First-principles data

| Crystal | System | Theory | Remark | Result |
|---|---|---|---|---|
| Pca2_1 Hf0.5Zr0.5O2 (110) slab in vacuum (8 cation layers) | polar axis c, Hf and Zr in alternate planes, with 1 × (O replaced by 2 F) on each face per 37 Å² cell | r2SCAN+rVV10 | not checked against measurements | mean cation q_Bader (cation layer 1 from the surface, two-face average) 2.67 e; mean cation q_Bader (cation layer 2 from the surface, two-face average) 2.67 e; mean cation q_Bader (cation layer 3 from the surface, two-face average) 2.67 e; mean cation q_Bader (cation layer 4 from the surface, two-face average) 2.67 e |
| Pca2_1 HfO2 (101) slab in vacuum (8 cation layers) | polar axis c, 1×2 cell, with 1 × (OH⁻ added on the positive face and H⁺ added on the negative face) per 73 Å² cell | r2SCAN+rVV10 | not checked against measurements | average cation Bader charge in cation layer 1 (counted from the positive polar surface) 2.59 e; average cation Bader charge in cation layer 2 (counted from the positive polar surface) 2.64 e; average cation Bader charge in cation layer 3 (counted from the positive polar surface) 2.66 e; average cation Bader charge in cation layer 4 (counted from the positive polar surface) 2.66 e; average cation Bader charge in cation layer 5 (counted from the positive polar surface) 2.66 e; average cation Bader charge in cation layer 6 (counted from the positive polar surface) 2.67 e |